Calculations on Al_Sn defect in a free-standing 1T-SnSe2 monolayer with HSE06 hybrid DFT (remark: r2SCAN+rVV10 and HSE06 give different structures; such sites, shapes and spins missed their lab check) yield a d(Al–Se) to the nearest neighbour at q = 0 of 2.56 Å and a Bader charge of the Al atom in charge state 0 of 2.21 e.

With DD-RSH-CAM, we obtain for an aluminum interstitial defect in orthorhombic GeSe (remark: this charge state isn't settled) an Al–Se nearest-neighbour bond length for charge +3 of 2.39 Å and an Al–Se nearest-neighbour bond length for charge +1 of 2.43 Å.

Calculations on Mo-site Al in free-standing 2H-MoSe2 single layer with HSE06 hybrid DFT (remark: such sites, shapes and spins missed their lab check) yield a d(Al–Se) to the nearest neighbour at q = +1 of 2.52 Å, a Bader charge of the Al atom in charge state +1 of 2.23 e, a d(Al–Se) to the nearest neighbour at q = 0 of 2.54 Å, a Bader charge of the Al atom in charge state 0 of 2.24 e, a d(Al–Se) to the nearest neighbour at q = -1 of 2.51 Å and a Bader charge of the Al atom in charge state -1 of 2.25 e.